Simulation summary

1. thermal (plasma-free) ALD of Ir on Ir(111), Ir(CH2CHCH2)3 + CH3OH chemistry, doses: 10 Pa for 2 s then 100 Pa for 10 s, with 5 s purges: a mean-field microkinetic model on r²SCAN+rVV10//rev-vdW-DF2 (worse than guessing on published processes) (remark: this model missed its lab check; the precursor already loosens a ligand as it lands; the model has no sink for the precursor's carbon, so any that stays limits growth; no growth of Ir, with solid C favoured; that may be false, as this functional puts deposition too far uphill) net Ir growth per cycle (200 °C) 0.014 atoms/nm²